Simulation summary

| compound | case | theory | shortest center-to-ligand La-C distance [angstrom] | longest center-to-ligand La–C distance [angstrom] | distance from central La to ligand H [angstrom] | θ(Cp-La-Cp) [degrees] | Cg–La–H angle (Cg = Cp ring centroid) [degrees] |
|---|---|---|---|---|---|---|---|
| gaseous LaCp2H⁻ | doublet, anion of: bis(cyclopentadienyl)hydridolanthanum | ωB97X-D3(BJ) | 2.788 | 2.842 | 2.210 | 126 | 103 |